{"compound": "Sr2HfPbO6", "space_group": "#14", "method": "hybrid DFT (HSE06)", "V/N [A^3/atom]": 14.0}
{"compound": "Rb2Pt3S4", "space_group": "Fmmm", "system": "(110) surface, 11.0 Å film", "method": "DFT (r2SCAN)", "average nearest-neighbor distance ⟨d_NN⟩ [angstrom]": 2.540, "height difference between the highest and lowest nuclei in the film [angstrom]": 9.037, "smallest interatomic separation [angstrom]": 2.268}
{"compound": "Sc2TiVO6", "space_group": "#146", "system": "neutral Vac(V), 40 atoms/cell", "method": "mTASK", "remark": "not the ground state", "M_tot per cell [μB]": 7, "maximum local spin moment [μB]": 2.212}
{"compound": "YCu2Ga2", "space_group": "I4/mmm", "system": "Sr substituting for Y, 1 in 5", "method": "DFT (LDA)", "remark": "doubtful: the average over energy may be far from the value at the Fermi level itself, and can even change the other way", "DOS near E_F (about ±0.4 eV) [states/eV per atom]": 0.500}
{"compound": "Hg2Zn6S5Se3", "space_group": "#156", "system": "P(S) (site 4 of 5), 1/15 substitution", "method": "PET-OMat-S (machine-learned potential)", "substitution energy E_sub [eV]": 1.81}
{"compound": "NbV3Rh4In2", "space_group": "#38", "method": "OFR2", "remark": "doubtful: the average over energy may be far from the value at the Fermi level itself, and can even change the other way", "DOS near E_F (about ±0.4 eV) [states/eV per atom]": 0.803}
{"compound": "MgLa2InN", "space_group": "P4/mmm", "method": "rev-vdW-DF2", "DOS near E_F (about ±0.4 eV) [states/eV per atom]": 0.432}
{"compound": "Mn3Pd7", "space_group": "#12", "system": "(100) surface, thickness t = 6.8 Å", "method": "DFT (r2SCAN)", "remark": "not the ground state", "vacuum work function [eV]": 4.31}